Calculated properties

With PET-MAD-S 1.6 (machine-learned potential), we obtain for orthorhombic SrCa2SSe2 [Immm] (-1.2% biaxial strain in the (001) plane) a lowest optical-branch frequency at the BZ center (negative for an imaginary mode) of 110.2 cm^-1.
With DFT-r2SCAN, we obtain for Y2Sc2InN5 [R3m] a lowest optical-branch frequency at the BZ center (negative for an imaginary mode) of 87.24 cm^-1, a directionally averaged lattice thermal conductivity κ_L at 300 K of 8.582 W/m·K, a κ_L perpendicular to c at 300 K of 9.684 W/m·K, a κ_L along the c axis at 300 K of 6.379 W/m·K and an isotopically pure lattice thermal conductivity κ_pure at 300 K, averaged over x, y and z of 8.587 W/m·K.